{"formula": "anatase TiO2", "sg": "I41/amd", "case": "Y_Ti-N_O complex, charge -1, spin 1/2, about C2v symmetry, nucleus: Ti with 5 O at 1.92 to 1.99 Å and 1 N at 1.97 Å, 1.97 Å from the atom with the most spin, mean of 2 alike", "xc": "r²SCAN on HSE06 geometries", "remark": "this charge is never the stable one", "quadrupole coupling eQVzz/h of ⁴⁷Ti [MHz]": -8.99, "net spin on the atom (in its Voronoi cell) [electrons]": -0.025}
{"formula": "[MoO(C2H4NO2)(OH)2(H2O)](aq)", "case": "octahedral, doublet, ligand bound by 1 amine N and 1 carboxyl O; ligand, in any protonation state: glycinate", "xc": "B3LYP-D4/C-PCM with 12 explicit outer waters", "mean bond length from Mo to the ligand's carboxyl O [Å]": 2.091, "mean bond length from Mo to the ligand's amine N [Å]": 2.383, "mean bond length from Mo to oxo [Å]": 1.696, "mean bond length from Mo to hydroxide [Å]": 1.946, "mean bond length from Mo to water [Å]": 2.152, "number of hydrogen bonds donated to the outer waters": 4}
{"formula": "amorphous multicomponent oxide with In, Ga and Zn cations in a mole ratio of 1:4:1", "case": "O atom (bonded to 3 Ga; to 1 In, 2 Ga and 1 Zn without the defect; 3.70 Å from the defect) at an O vacancy (charge +2; the missing O was bonded to 1 In, 1 Ga and 1 Zn; nearest metals Ga at 2.0 Å, Zn at 2.3 Å, In at 2.8 Å, Ga at 3.1 Å and Zn at 3.1 Å)", "xc": "DFT (r2SCAN)", "remark": "not checked against measurements; a learned potential made the glass; includes a lasting rearrangement of the glass; without the cell's charged background, about 0.2 eV higher per unit of positive charge; with the core hole its sign may differ", "initial-state O 1s binding-energy shift (relative to its element's mean in the defect-free film) [eV]": 0.05, "initial-state O 1s binding-energy shift (relative to the same atom without the defect) [eV]": -0.06}
{"formula": "Si dangling bond (Ge, O, Si back bonds) near the interface in HfO2/SiO2/Si0.5Ge0.5(001) strained to match Si", "case": "0.7 Å into the Si0.5Ge0.5 from interface 1, the upper (001) face of Si0.5Ge0.5 against SiO2, total charge 0, reaction: Si-H → bare Si + H in a nearby bond", "xc": "HISS", "remark": "one path at one site in one model; the same calculation in HSE06 missed its lab check", "forward barrier [eV]": 3.43, "reverse barrier [eV]": 0.95, "reaction energy (final less initial state) [eV]": 2.49}